Calculated properties

crystal  space group  case  theory  result
orthorhombic BiY2La2Sb  Imma, no. 74  -  r2SCAN+D3(BJ)+SOC  E_f -0.96 eV per atom
trigonal PbTi2Ba3O9  P-3m1, no. 164  neutral native Pb interstitial, 30-atom cell  DD-PBE0  calculated maximum gap around the Fermi energy 3.257 eV; calculated occupied-unoccupied gap 3.257 eV
monoclinic LuSbI6  C2, no. 5  -  SCAN+rVV10  calculated minimum vertical band gap 2.750 eV
Mg3Sr4  -  (110)-oriented film, about 9 Å thick, with Zn for the outermost Mg  DFT-PBEsol  calculated energy gap 0.00 eV
trigonal AlAu6La2  P-3m1, no. 164  (11-20) surface plane, 12.5 Å film  WC  density of electronic states g(E) within roughly 0.2 eV on either side of the Fermi level 0.454 states/eV per atom
monoclinic Sn4Pb4S2TeSe5  Pm, no. 6  -  DFT-PBEsol  ΔE_mix vs. R-3m Pb2Sn2SSe3 and R-3m Pb2Sn2STe3 5.721 meV/atom
monoclinic Mo2TiHfN4  C2/m, no. 12  -  DFT-HSE06  calculated energy gap 0.00 eV
tetragonal TaZr2Ge2  P4/mbm, no. 127  -  PET-OMat-S (machine-learned potential)  E_f -0.73 eV per atom
monoclinic Al2MgSe2S2  C2, no. 5  -  TM  directionally averaged hole effective mass (harmonic mean) 1.203 m_0; ΔE_mix vs. I-42m MgAl2Se4 and I-42m MgAl2S4 2.449 meV/atom
Ag2PbSnCl6  R3  F substituting for Cl (site 1 of 2), 1 in 24  DFT-HSE06  calculated maximum gap around the Fermi energy 3.808 eV; calculated occupied-unoccupied gap 3.808 eV
orthorhombic KCs3Cl4  Cmmm, no. 65  neutral Cs vacancy (site 1 of 2), 32-atom cell, from the pure elements  r2SCAN+rVV10  formation enthalpy 5.68 eV
orthorhombic NbTiSi4  F222, no. 22  -  DFT-PBEsol  volume 14.1 A^3/atom